Simulation summary

Q: What does r2SCAN+rVV10 give for hexagonal Mn3N (space group P6322)?
A: The density is 6.40 g/cm³, the energy above competing phases is 42 meV/atom, the cohesive energy is 4.17 eV/atom and the states at Fermi level is 0.46 per eV per atom.

Task: estimate the HSE result for monoclinic Ca2LaRuO6 (space group Pc).
Answer: calculated least direct gap 2.87 eV

Q: What does r2SCAN+U give for monoclinic CuMn2(PO4)2 (space group P21/c)?
A: The density is 3.88 g/cm³ and the energy above competing phases is 26 meV/atom.

Task: estimate the PBEsol+DMFT at 600 K result for trigonal MnSb2O6 (manganese(II) antimonate) (space group P321).
Answer: magnetic ions' share of the states at the poorer edge of the gap by DMFT, taken as 0 if there is no gap or a wide band sets it 0.00 %

Q: What does r2SCAN+rVV10 give for the (110) surface of RaF2 (space group Fm-3m)?
A: The surface energy is 0.51 J/m2.

Q: What does r²SCAN give for the cubic Cu2ZrSn(110) surface (space group Fm-3m)?
A: The work function is 4.56 eV.

Task: estimate the r2SCAN+U result for Al3VO6 (space group R3).
Answer: largest atomic moment 1.53 μB, magnetisation 0.00 T and lead of parallel spins over the best other order -2 meV per magnetic atom

Q: What does r²SCAN give for triclinic KZn2(HPO4)(PO4) (space group P-1)?
A: The shear modulus is 17 GPa and the Young's modulus is 45 GPa.

Q: What does the RPA on a second structure type (on r2SCAN's orbitals) give for NaCl-type barium polonide?
A: The relative energy of the zinc-blende form by the RPA is 383 meV per atom and the absolute RPA energy difference from the zinc-blende form is 383 meV per atom.

Task: estimate the r²SCAN result for the (0001) surface of Ti2Mn3Si (space group P63/mmc).
Answer: surface energy 2.57 J/m2

Task: estimate the r2SCAN+U result for Mg3Ni3MnO8 (space group R-3m).
Answer: gain of a spin spiral over the lowest collinear order 0.2 meV per magnetic atom

Q: What does r2SCAN+U give for Li2Mo4O13 (space group P-1)?
A: The energy of formation is -2.02 eV/atom.

Q: What does r2SCAN+rVV10 give for tetragonal Mg4TeSe3 (space group I-42m)?
A: The volume is 27.7 Å³/atom.

Q: What does LAK give for tetragonal BeZnSi2P4 (space group I-4)?
A: The net moment is 0.00 μB/atom.

Task: estimate the r²SCAN result for the orthorhombic Y12MgCo5(100) surface (space group Immm).
Answer: work function 2.99 eV

Task: estimate the derived from r2SCAN and from AFQMC on cohesion (with the RPA's size correction) result for wurtzite-derived Mg2SbN3 (space group Cmc21).
Answer: cohesive energy by AFQMC per volume 0.2923 eV/Å³

Task: estimate the r²SCAN result for Mn3FeGe2 (space group Ibam).
Answer: bulk modulus 94 GPa

Task: estimate the diffusion Monte Carlo on cohesion (with LDA's fixed nodes, against r2SCAN) result for hexagonal LiBaP (space group P63/mmc).
Answer: correction by diffusion Monte Carlo to the cohesive energy -0.02 eV per atom

Task: estimate the GGA-PBEsol result for the orthorhombic Ti4Cr2Ge5(010) surface (space group Ibam) (spin-paired calculation).
Answer: work function 4.34 eV

Q: What does r2SCAN+rVV10 give for rhombohedral Mg5Se4S (space group R-3m)?
A: The density is 3.96 g/cm³, the energy above competing phases is 8 meV/atom and the cohesive energy is 3.81 eV/atom.

Q: What does GGA-PBEsol give for Zr2AlN MAX phase (along: 0 0 1)?
A: The ideal tensile strength is 26.59 GPa and the tensile strain at the peak stress is 24 %.

Q: What does HSE give for rhombohedral Mg3WO6 (space group R3)?
A: The energy of formation is -2.57 eV/atom.

Task: estimate the r²SCAN result for the (170) surface of MnCoB3 (space group Cmcm).
Answer: surface energy 2.15 J/m2

Task: estimate the r²SCAN result for tetragonal BaPtSi3 (space group I4mm).
Answer: volume 19.7 Å³/atom

Task: estimate the r²SCAN result for rock-salt protactinium mononitride.
Answer: density 13.46 g/cm³, energy above competing phases -160 meV/atom, cohesive energy 7.37 eV/atom and states at Fermi level 0.55 per eV per atom

Task: estimate the r²SCAN result for cubic NaCu3Ru4O12 (space group Im-3).
Answer: net moment 0.30 μB/atom

Q: What does r²SCAN give for the orthorhombic FeCo2B(001) surface (space group Pnma)?
A: The work function is 4.57 eV.

Task: estimate the HSE result for rhombohedral CsYTe3O8 (space group R-3).
Answer: calculated least direct gap 4.69 eV

Q: What does r²SCAN give for the tetragonal LaCo9Si4(110) surface (space group I4/mcm)?
A: The surface energy is 2.11 J/m2.

Task: estimate the r²SCAN result for orthorhombic ScFeAl (space group Amm2) (element: Fe).
Answer: range of the isomer shifts of ⁵⁷Fe's sites 0.19 mm/s and quadrupole splitting of ⁵⁷Fe 0.96 mm/s

Q: What does r2SCAN0 give for triclinic BaZnP2O7 (barium zinc diphosphate) (space group P-1)?
A: The net moment is 0.00 μB/atom.

Q: What does the RPA on formation and cohesion (on r2SCAN's orbitals) give for hexagonal BaGa(BO3)F2 (space group P63/m)?
A: The cohesive energy by the RPA is 5.43 eV per atom and the formation energy by the RPA is -3.06 eV per atom.